Q: What does HSE06 hybrid DFT give for Ga3LaO6 (C2/c, no. 15)?
A: The heat of formation is -2.38 eV/atom.

Q: What does r2SCAN+rVV10 give for CdInTeI (R3m)?
A: The heat of formation is -0.42 eV/atom.

Q: What does r2SCAN meta-GGA give for BiLiO3 (R-3, no. 148)?
A: The heat of formation is -1.29 eV/atom.

Q: What does DFT (PBEsol) give for BaCuZn2 (R-3m, no. 166)?
A: The heat of formation is -0.14 eV/atom.

Task: estimate the optB86b-vdW result for PbS (P4/nnc, no. 126).
Answer: heat of formation -0.55 eV/atom
Experimentally, PbS (Fm-3m) has a formation enthalpy of -100.42 kJ/mol (298.15 K).

Task: estimate the r2SCAN meta-GGA result for NaO2Ta (P21/m, no. 11).
Answer: heat of formation -2.28 eV/atom

Q: What does r2SCAN meta-GGA give for Na2Pt3Sb (R-3m, no. 166)?
A: The heat of formation is -0.51 eV/atom.

Q: What does r2SCAN+rVV10 give for CuTe4YZn2 (R3m, no. 160)?
A: The heat of formation is -0.79 eV/atom.

Q: What does r2SCAN+rVV10 give for Zr2N2S (P-3m1)?
A: The heat of formation is -2.03 eV/atom.

Task: estimate the r2SCAN meta-GGA result for IrScSe3 (Pnma, no. 62).
Answer: heat of formation -0.99 eV/atom

Q: What does r2SCAN meta-GGA give for Cd3Ga2P4S4Si2 (P-4, no. 81)?
A: The heat of formation is -0.57 eV/atom.

Task: estimate the r2SCAN+rVV10 result for GeHgSb2 (I-42d, no. 122).
Answer: heat of formation 0.10 eV/atom

Task: estimate the r2SCAN+rVV10 result for triclinic IrTe2 (P-1, no. 2).
Answer: heat of formation -0.31 eV/atom

Task: estimate the r2SCAN meta-GGA result for Mn3N4Ni (Pm-3m, no. 221).
Answer: heat of formation -0.36 eV/atom

Task: estimate the DFT (PBEsol) result for HMo3N4 (P3m1, no. 156).
Answer: heat of formation -0.53 eV/atom

Q: What does r2SCAN meta-GGA give for Al2Ca3Ge3O12 (I41/acd, no. 142)?
A: The heat of formation is -2.73 eV/atom.